First-principles data

Formula & Space group & Case & Theory & Density of states within about 0.4 eV of the Fermi level [states/eV per atom] \\
\hline
Zr2ZnGa3 & R-3m & neutral O interstitial, 24-atom cell & HSEsol+SOC & 0.323 \\